Calculated properties

| Crystal | Case | lab value | Method | Remark | Result |
|---|---|---|---|---|---|
| P63/mmc Ti2InN(0001) on P-421m BaTe3(100) | - | - | r2SCAN+rVV10 with HSE06 band edges | this method failed a lab check: a barrier's change between two metals on one substrate | φBn 1.07 eV; φBp 0.31 eV |
| MoS₂ monolayer covered by amorphous Ga₀.₇Ti₀.₃ON₀.₄₃ | - | - | r2SCAN with hybrid band edges | a learned potential made the glass; this method failed its lab check | CBO (Ga0.7Ti0.3ON0.43 relative to MoS2) 0.887 eV; VBO (MoS2 relative to Ga0.7Ti0.3ON0.43) 1.184 eV |
| Zr(0001)/PtSe₂ monolayer | - | - | r2SCAN+rVV10 with HSE06 band edges | this method failed a lab check: a barrier's change between two contacts, against spectra | φBn 1.237 eV; φBp 0.504 eV |
| RhSi on ZnS(110) | - | - | r2SCAN with HSE06 band edges | this method failed a lab check: a barrier's change between two contacts on one III–V crystal; this method failed a lab check: a barrier's change between two nitrides or other such compounds on Si or Ge | φBn 1.54 eV; φBp 1.82 eV |
| SiC(110) (zinc blende type) with a TiN(001) overlayer | - | - | r2SCAN+rVV10 with HSE06 band edges | - | φBn 0.69 eV |
| Cr₃Ga in contact with AlP(001) | - | - | r2SCAN with HSE06 band edges | this method failed its lab check | φBn 0.74 eV; φBp 1.52 eV |
| gallium replacing silicon at the interface between CoSi₂(110) and Si(110) | sheet concentration of 1.59×10¹⁴ atoms/cm² | - | HSE06 | an idealized interface; the same calculation in r2SCAN failed its lab check | ΦBn 0.62 eV; hole barrier height 0.53 eV |
| cubic Cu(111)/tetragonal ZnF₂(110) interface | - | - | r2SCAN+rVV10 with HSE06 band edges | this method failed a lab check: a barrier's change between two metals on one substrate | φBn 1.61 eV; φBp 4.54 eV |
| trigonal TiTe₂(0001)/trigonal Te(101̄0) interface | - | - | r2SCAN+rVV10 with HSE06 band edges | this method failed a lab check: a barrier's change between two metals on one substrate | φBn 0.54 eV; φBp -0.13 eV |
| VSi₂ in contact with Si(110), with Te segregated at the interface | - | - | r2SCAN with HSE06 band edges | this method failed its lab check | φBn 0.28 eV; φBp 0.84 eV |
| cubic FeCo(110)/orthorhombic SiB₃(110) interface | - | - | r2SCAN+rVV10 with HSE06 band edges | this method failed a lab check: a barrier's change between two metals on one substrate | φBn 0.92 eV; φBp 1.27 eV |
| P63/mmc Ti3AlC2(0001) on I41/amd TiO2(112) | - | - | r2SCAN+rVV10 with HSE06 band edges | this method failed a lab check: a barrier's change between two metals on one substrate | φBn 0.17 eV; φBp 3.42 eV |
| Pd in contact with 4H-SiC(0001̄) | - | Pd on SiC (4H): Schottky barrier for electrons = 1.18 eV ((0001) face, as deposited, C-V) | r2SCAN with HSE06 band edges | this method failed its lab check | φBn 0.98 eV; φBp 2.15 eV |
| P-421c Pd4Se(100) on P4/nmm SrTiN2(001) | - | - | r2SCAN+rVV10 with HSE06 band edges | this method failed a lab check: a barrier's change between two metals on one substrate | φBn 0.89 eV; φBp 1.03 eV |
| Li in contact with GaN(0001) | - | - | r2SCAN with HSE06 band edges | this method failed its lab check | φBn -0.25 eV; φBp 3.41 eV |
| TiSi₂(010) [Fddd]/orthorhombic CaBr₂(110) interface | - | - | r2SCAN+rVV10 with HSE06 band edges | this method failed a lab check: a barrier's change between two metals on one substrate | φBn 2.55 eV; φBp 3.33 eV |